Computed values

Compound  Space group  Case  Functional  Remark  Result
Mg2ZnCdTe4  I-4, tetragonal  -  r2SCAN  -  electron effective mass m* 0.16 m₀
Y5InSe4  I4/m, tetragonal  -  PBEsol  -  atomic volume 24.2 Å³/atom
CoNi4(001) slab  I4/m, tetragonal  6.9 Å thick film  r2SCAN  -  electronic DOS in a window of about ±0.2 eV centered on the Fermi energy 1.120 states/eV per atom; electron spin polarization in an energy window around EF -74.79 %; max. atomic spin moment ms 2.129 Bohr magnetons
Mg3Pt12Ag  P4/mmm, tetragonal  -  vdW-DF3-opt2  -  electronic DOS in a window of about ±0.4 eV centered on the Fermi energy 0.784 states/eV per atom
Cd5HgS5Se  Pm  -  r2SCAN  -  ΔHf -0.69 eV/atom
SrCaZnS3  Cmcm, orthorhombic  -  SevenNet-0 (machine-learned potential)  -  atomic volume 23.7 Å³/atom
Pd5Au4Ag2(010) slab  P-1, triclinic  4.8 Å thick film  r2SCAN  -  surface energy per unit area 1.44 J m-2
SrScP  -  (100) film, about 10 Å thick (on the ordered crystal's own axes), with Sn for the outermost Sc  HSE12s+SOC  -  electronic DOS in a window of about ±0.2 eV centered on the Fermi energy 0.638 states/eV per atom
PdCo2NiGe2(11-20) slab  P3m1, trigonal  8.0 Å thick film  HSE06  doubtful  work function 4.75 eV
NiCuAl2  Fm-3m  (110) surface, 4.1 Å film  r2SCAN  -  surface energy per unit area 1.46 J m-2
Co2Ni8Zn  C2/m, monoclinic  -  r2SCAN  -  atomic volume 10.7 Å³/atom
Pb4Sn2S3Te3  P3m1, trigonal  neutral vacancy on the Sn sublattice (next to 6 Te), 48 atoms per supercell  HSE06  -  theoretical widest DOS gap near the Fermi level EF 0.701 eV; theoretical highest occupied to lowest unoccupied eigenvalue gap 0.000 eV
HgZnSSe  Pm, monoclinic  -  PET-MAD-S 1.6 (machine-learned potential)  -  G_VRH 19.83 GPa; VRH Young's modulus 53.31 GPa; Poisson's ratio (Hill) 0.344; longitudinal acoustic velocity (polycrystalline average) 3.599 km/s; polycrystalline transverse sound velocity 1.754 km/s; elastic-constant Debye temperature TD 202.6 K
CuIn(10-10) slab  P6/mmm, hexagonal  10.7 Å thick film  BEEF-vdW  doubtful: it includes the strain energy of another functional's geometry  surface energy per unit area 0.74 J m-2
Sr2AgZn  P4/mmm, tetragonal  neutral Ag self-interstitial, 32 atoms per supercell  r2SCAN+SOC  -  electronic DOS in a window of about ±0.4 eV centered on the Fermi energy 0.677 states/eV per atom
Fe6Co  R-3m, rhombohedral  neutral vacancy on the Fe sublattice (next to 8 Fe), 28 atoms per supercell  PBEsol  -  electronic DOS in a window of about ±0.4 eV centered on the Fermi energy 0.892 states/eV per atom; electron spin polarization in an energy window around EF 12.31 %; net spin magnetic moment per cell 61.01 Bohr magnetons; max. atomic spin moment ms 2.667 Bohr magnetons
CaIrPtSi2(100) slab  P4/nmm, tetragonal  6.1 Å thick film  r2SCAN+SOC  -  electronic DOS in a window of about ±0.2 eV centered on the Fermi energy 0.488 states/eV per atom
ZrMnPt2(100) slab  I-4m2, tetragonal  3.9 Å thick film  HSE06  doubtful: it includes the strain energy of another functional's geometry  surface energy per unit area 1.59 J m-2
wurtz-stannite Cu2CdSiS4  -  substitutional Rh on the Cd site, 1 out of 4  r2SCAN  -  a-axis lattice constant 7.668 Å; b-axis length 6.329 Å; c-axis length 6.182 Å; average distance from the dopant site to its 4 nearest neighbors 2.377 Å; per-atom volume change ΔV/V0 -1.886 %
L12 Fe3Ge  -  substitutional Mn on the Fe site, 1 out of 24  r2SCAN  -  electronic DOS in a window of about ±0.4 eV centered on the Fermi energy 0.480 states/eV per atom; electron spin polarization in an energy window around EF -2.37 %; net spin magnetic moment per cell 62.21 Bohr magnetons; max. atomic spin moment ms 3.085 Bohr magnetons
hexagonal zirconium(II) oxide  P-62m, hexagonal  substitutional Pt on the Zr site (3-fold site), 5.56% Pt doping  r2SCAN  -  a-axis lattice constant 5.288 Å; c-axis length 3.194 Å; average distance from the dopant site to its 3 nearest neighbors 2.477 Å; per-atom volume change ΔV/V0 0.155 %
La12Y3Sc  P4/mmm, tetragonal  neutral vacancy on the Y sublattice (site 2 of 2), 32-site supercell, all Δμ = 0 relative to the elemental phases  SG4  doubtful: it includes the strain energy of another functional's geometry  E_f 1.83 eV
Sr2MnPt7P3  F222, orthorhombic  substitutional B on the P site (4-fold site), 1 out of 6  r2SCAN  -  a-axis lattice constant 5.739 Å; b-axis length 5.751 Å; c-axis length 26.91 Å; average distance from the dopant site to its 4 nearest neighbors 2.178 Å; per-atom volume change ΔV/V0 -2.129 %
Cd4ZnS4Se  Imm2, orthorhombic  -  vdW-DF-C09  -  theoretical lowest direct band-gap energy E_dir 1.018 eV